DFT results

crystal, symmetry, functional, calculated band gap [eV], experiment
Y2Sc2Hg2O, No. 139, HSE, 0.00, -
BaBi2O6, No. 162, DD-r2SCANH with spin-orbit coupling, 3.81, optical gap = 1.93 eV (diffuse reflectance)
RbAgPS3, No. 14, HSE, 3.31, -
MgGa10O16, No. 160, HSE, 4.11, -
Li2PbGeS4, No. 121, HSE, 3.05, band gap = 2.41 eV (tetragonal)
monoclinic Na3ScF6, -, HSE, 9.37, -
SrZn2As2, No. 164, evGW0, 1.34, -
Na3SbO4, No. 13, r2SCANh, 4.05, -